Simulation summary

* uncovered rutile SnO2(110) slab, band of the Hf-Cl stretch of Cl bonded to Hf (one mode per cell) at the reacting site after the step HfCl4 → HfCl3* + Cl*, lateral cell size 1.3 nm²: r²SCAN+rVV10 (remark: such values missed their lab check in r2SCAN+rVV10; the product may have lower forms) harmonic vibrational frequency 405 cm-1
* α-cristobalite SiO2(101) with 4.9 single silanols per nm², band of the C-C stretch of CH2 bonded to C and N (2 modes per cell) at the reacting site after the step O-H* + SiMe3(NC4H8) → O-SiMe2(NC4H8)* + CH4, 1.6 nm² cell: rev-vdW-DF2 (remark: such values missed their lab check in r2SCAN+rVV10; the product may have lower forms) intensity-weighted mean harmonic frequency 950 cm-1
* wurtzite GaN (P63mc), Ca on Ga's site next to interstitial F, charge -2, Cs symmetry, local vibrational mode: the 2nd highest of 8 found about its light atoms, mostly of atoms other than the defect's F: r²SCAN (remark: further local modes may be missing) harmonic frequency 796 cm-1
* β-Si3N4(0001) covered with NH2 (6.0 nm⁻²) and NH (6.0 nm⁻²), band of the C-C stretch of CH3 bonded to C (mixed with the N-C stretch of CH3 bonded to N; one mode per cell) at the reacting site after the step N-Hf(NH2)(NEtMe)2* + NH3 → N-Hf(NH2)2(NEtMe)* + HNEtMe (earlier: Hf(NEtMe)4 binds at N-H and loses NEtMe as HNEtMe, then NH3 replaces the grafted group's NEtMe with NH2, releasing HNEtMe), lateral cell size 1.5 nm²: rev-vdW-DF2 (remark: such values missed their lab check in r2SCAN+rVV10; the product may have lower forms) harmonic vibrational frequency 1024 cm-1